First-principles data

[DFT (r2SCAN)] AlN (P63mc), Sc on Al's site at the threading screw (c-type) dislocation, Burgers vector [0001], line along [0001], lowest core structure found, one defect per 10.0 Å of line: distance between scandium and its closest atom in the bulk, charge 0 = 2.04 Å, Löwdin partial charge of Sc in the bulk for the 0 charge state = 1.18 e, ΔV_rel (bulk, q = 0) = 7.1 Å3
[DFT (r2SCAN)] silicon carbide (No. 216), scandium on the silicon sublattice at the C-core 30° Shockley partial dislocation, Burgers vector 1/6⟨112⟩, line along ⟨110⟩, glide plane (111), core structure: glide set, with its core atoms paired along the line, one defect per 12.3 Å of line: distance between scandium and its closest atom in the bulk, charge -1 = 2.10 Å, Löwdin partial charge of Sc in the bulk for the -1 charge state = 1.04 e